Computed values

PBEsol ΔSCF on r²SCAN+rVV10 geometries predicts that an O atom (bonded to H and O, and to Zn of the surface; donating an H bond to O; one of 2 alike) of intact adsorbed H2O2 on hydroxylated wurtzite ZnO(0001) (5.6 bridging OH/nm²) (at a coverage of 0.92/nm²) (remark: the slab has an unscreened polarization field; the slab's own field lowers the top's lines by roughly 0.2 eV against the substrate's; at best metastable, as a reacted form is lower; a bond of the surface opens; less sure, as electrons probably drifted into a level that the hole pulls down) has a core-level O 1s binding energy (from the vacuum level of the adsorbate-free surface, calibrated to one measured line) of 535.87 eV and a core-level O 1s binding-energy shift (relative to the substrate's own line) of 2.34 eV.